Comparing methods with experiment: density

white P (P-1)
- calculated, r2SCAN+D3(BJ): 1.99 g/cm³
- calculated, r2SCAN+rVV10: 1.97 g/cm³
- measured: 1.88 g/cm³ (white, β)

ZnV2O6 (C2)
- calculated, PBEsol: 3.716 g/cm³
- measured: 4350 kg/m³, or 4.35 g/cm³

PbS2O3 (Pbca)
- calculated, r2SCAN+rVV10: 5.39 g/cm³
- measured: 5.18 g/cm³ (298 K)
- measured: 5.3 g/cm³ (orthorhombic, calculated from X-ray cell)

face-centered cubic Ar
- calculated, r2SCAN+rVV10: 1.9 g/cm³
- calculated, r2SCAN+D3(BJ): 1.785 g/cm³
- calculated, HSE06+D3: 1.542 g/cm³
- measured: 1.654 g/cm³ (fcc, x-ray)
- measured: 1.77 g/cm³ (fcc)
- measured: 1.771 g/cm³ (fcc, 0 K)
- measured: 1.8 g/cm³ (solid, solid argon)